Simulation summary

Q: What does Boltzmann equation in r2SCAN+rVV10 give for Zn₂Sn₂SbP₃ (space group C2)?
A: The proportion of κ_L due to wave-like phonon tunnelling at 300 K (Boltzmann equation, r2SCAN) is 0.32 %, the κ_L,max/κ_L,min at 300 K (r2SCAN, BTE) is 1.15, the smallest principal value of the lattice thermal conductivity tensor at 300 K from the Boltzmann transport equation with r²SCAN is 17.34 W m⁻¹ K⁻¹, the mean ratio of phonon line width to phonon frequency at 300 K (DFT-BTE, r2SCAN) is 0.52 % and the lattice thermal conductivity (κ_xx + κ_yy + κ_zz)/3 at 300 K (r2SCAN, BTE) is 18.29 W m⁻¹ K⁻¹.